First-principles data

Q: What does PW91 give for hexagonal PbLi2Si (#194) (at 1 GPa)?
A: The volume is 22.2 Å³ per atom.

When unstrained PtO2 (P-3m1) is measured, a = 3.1, c = 4.14 Å and the density is 10.2 g/cm³.
Task: estimate the PBE+D3(BJ) result for alpha-PtO2 (#164) ((0001) in-plane biaxial strain of +2.4%).
Answer: lattice constant a 3.222 Å, lattice constant c 4.027 Å, density 10.42 g/cm³, mean distance to the nearest neighbour 2.063 Å, shortest distance from O to its first shell of neighbours 2.063 Å and longest distance from O to its first shell of neighbours 2.063 Å